DFT results

| formula | space group | system | theory | formation energy [eV/atom] | expt. |
|---|---|---|---|---|---|
| Ni6Cu3Ga2Si | P-3m1 | - | r²SCAN | -0.27 | - |
| KSc₄O₂N₃ | R3̄m | - | r²SCAN+rVV10 | -2.59 | - |
| Ti₂Nb₄N₃Cl₅F | Cm | - | r²SCAN+D4 | -1.70 | - |
| CaSc7In8HTe16 | Cm | no spin | r²SCAN+rVV10 | -0.94 | - |
| ZnInAl₂AsSe₄ | P1 | - | r²SCAN+rVV10 | -0.81 | - |
| Ba₂H₃(OH) | P2₁/m | - | r²SCAN+rVV10 | -1.14 | - |
| cubic tetranickel nitride | - | - | r²SCAN | 0.09 | - |
| CdS (cadmium monosulfide) | P6₃/mmc | - | r²SCAN+rVV10 | -0.69 | CdS (greenockite, P63mc): formation enthalpy = -161.9 kJ/mol (298.15 K) |
| Li₄Ag₅CuCd₄In₈Ga₂S₂₄ | P4̄ | - | r²SCAN | -0.79 | - |
| strontium europium tin oxide (Sr₃EuSn₁₂O₁₆) | P6̄ | - | r²SCAN | -1.82 | - |
| α-quartz germanium(IV) oxide | P3₁21 | - | LDA | -1.88 | formation enthalpy = -551 kJ/mol (hexagonal, 298 K) |
| bismuth platinate pyrochlore | - | - | r²SCAN | -0.98 | - |
| CoGaSn intermetallic | R3̄m | - | r²SCAN | 0.01 | - |
| magnesium aluminum niobium oxide (Mg₂AlNbO₆) | R3 | - | r²SCAN | -3.05 | - |
| TaO(PO4) | P212121 | - | r²SCAN | -2.82 | - |
| CsNi14Al8P2 | P4/mmm | - | r²SCAN | -0.57 | - |